Q: What does r2SCAN give for the O impurity in a Σ7 [-111](321) symmetric tilt boundary of FCC Rh (solute in interstitial positions, 3.7 per nm² of boundary area) (remark: the solute changed the boundary's structure)?
A: The shortest O-Rh distance is 1.95 Å, the Bader charge of the O solute is -0.86 e and the expansion normal to the boundary, relative to the clean one is 0.27 Å.